First-principles data

amorphous Si3N4, surface groups: 4.3 NH2/nm² + 4.3 NH/nm², reaction [CHO2]* + MoO2Cl2 → Cl* + [CHO2]MoO2Cl at a full inhibitor layer of HCOOH (bound by HCOOH + NH2* → CHO2* + NH3; 4.3 per nm²), less one molecule per cell,, A = 1.16 nm² per cell / rev-vdW-DF2//r2SCAN+rVV10 (remark: not checked against measurements; its edge-sharing tetrahedra may be unusually reactive; one patch of a glass that a learned potential made; the slab has a lower form) / energy change of reaction from isolated reactants to adsorbed products: -0.01 eV